Within r2SCAN, Zn3Al2O6 [R3m] is found to have a modulus of elasticity in shear of 58 GPa and a Young's modulus of 157 GPa. Within r2SCAN, Al5As3S3 [Cm, #8] is found to have a modulus of elasticity in shear of 34 GPa and a Young's modulus of 84 GPa.